Ba1 Cd2 O2 S2 Sr1 (P3m1)
functional: r2SCAN
Cd–O nearest-neighbor distance: 2.12 angstrom
Sr–O nearest-neighbor distance: 2.47 angstrom
Ba–O nearest-neighbor distance: 2.53 angstrom
Cd–S nearest-neighbor distance: 2.58 angstrom

Mn1 O5 P1 (C2/c)
functional: r²SCAN+U
B$_0$: 87 GPa

Ca1 Ni1 Rh1 (Imma)
functional: r2SCAN
d ln μ/d ln V of the magnetic moment μ: 14.0
hydrostatic bulk modulus: 114 GPa

Rh3 Si1 Y4 (Pmm2)
functional: r2SCAN
real part of the dielectric constant at a wavelength of 633 nm: -3.0
imaginary dielectric function ε$_2$(633 nm): 23